Crystal; Symmetry; Functional; Result
La6Ag5Sn; Immm; DFT (r2SCAN); "electrons per atom (filled shells, Sn 5s) 1.4; band centre from the Fermi level (filled shells, Sn 5s) -7.36 eV; electrons per atom (filled shells, Sn 5p) 2.9; band centre from the Fermi level (filled shells, Sn 5p) -1.88 eV"
magnesium zinc hafnium oxide MgZnHfO4; Imma; DFT (r2SCAN); "electrons per atom (filled shells, Zn 3d) 9.9; band centre from the valence band top (filled shells, Zn 3d) -4.12 eV; electrons per atom (filled shells, Hf 5d) 1.8; band centre from the valence band top (filled shells, Hf 5d) -3.29 eV; electrons per atom (filled shells, O 2p) 5.2; band centre from the valence band top (filled shells, O 2p) -2.14 eV"